1. gamma2-Al8Cr5: r2SCAN meta-GGA net magnetic moment μ 0.14 μB/atom
2. NiPdTaTe3 (nickel palladium tantalum telluride) (P2_1/m): r2SCAN+rVV10 perceptual lightness L* 70, CIELAB a* 1, CIE b* -1, CIELAB chroma C* 1
3. FeCuAl2 intermetallic (Fm-3m): r2SCAN meta-GGA interband ε2 at 0.5 eV 33, interband ε2 at 0.75 eV 30, interband ε2 at 1 eV 28, interband ε2 at 1.25 eV 28, interband ε2 at 1.5 eV 30, interband ε2 at 2 eV 26
4. Mn2BaSi2O7 (C2/c): r2SCAN+U single-crystal elastic constant C11 86.6 GPa, single-crystal elastic constant C12 40.1 GPa, single-crystal elastic constant C13 56.4 GPa, single-crystal elastic constant C22 102 GPa, single-crystal elastic constant C23 57.7 GPa, single-crystal elastic constant C33 121 GPa
5. SnTaP3O12 (R3c): r2SCAN meta-GGA energy above the convex hull 0.0 meV/atom, E_coh per atom 5.74 eV/atom, calculated density 3.98 g/cm^3, formation energy per atom including spin-orbit coupling -2.480 eV/atom
6. Cu7P (copper phosphide) (Fm-3m): r2SCAN meta-GGA absorption cross section per unit volume of a small sphere in water from 400 to 700 nm 19 μm²/μm³, absorption cross section per unit volume of a small sphere in water from 700 to 1350 nm 2.1 μm²/μm³
7. Mg8Pd2Al (C2/m): r2SCAN meta-GGA palladium 4d occupation number per atom 9.7, barycentre of the filled part of the Pd 4d band referenced to the Fermi energy -3.54 eV, aluminum 3p occupation number per atom 3.7, barycentre of the filled part of the Al 3p band referenced to the Fermi energy -2.25 eV
8. CdHg2TeSe2 (Cmc2_1): GW (G0W0@HSE06) computed band gap Eg 0.58 eV
9. Y2Pt2Au intermetallic (P4/mbm): r2SCAN meta-GGA resistivity × MFP, worst axis 17.3 ×10⁻¹⁶ Ω m²
10. Al2Sn2S5 (aluminum tin sulfide) (Pna2_1): r2SCAN meta-GGA K/G 1.60, longitudinal speed of sound 3.75 km s⁻¹, speed of sound (transverse waves) 2.19 km s⁻¹, average sound velocity 2.43 km s⁻¹, Debye temperature 250 K, minimum lattice contribution to the thermal conductivity 0.54 W m-1 K-1
11. K2Np2O7 (potassium neptunium oxide) (Imma): r2SCAN meta-GGA net magnetic moment μ 0.00 μB/atom
12. VPd9Bi2 (P4/mmm): r2SCAN meta-GGA DOS at EF with SOC 0.65 per eV per atom